First-principles data

a-HfO2 on a-InGaZn4O7, Zn atom (bonded to 1 H at 1.84 Å and 4 O at 2.01 to 2.18 Å; bonded to the added H; 0.2 Å into the amorphous InGaZn4O7 from the interface) at an O vacancy with added 2 H (charge +2; 1.4 Å into the amorphous InGaZn4O7 from the interface) in a stack by HSE06 hybrid DFT (remark: one small model of the interface; includes a wider rearrangement of the stack; atoms move off their sites) → intrinsic-atomic-orbital (IAO) charge of Zn (ground state) 1.53 e